First-principles data

Task: estimate the AM05 result for SnS$_{2}$ [Fd$\bar{3}$m] (+2% uniaxial strain along [110]).
Answer: calculated band gap 1.11 eV
Experiment gives SnS2 (P-3m1) a band gap of 2.2 eV (n-type).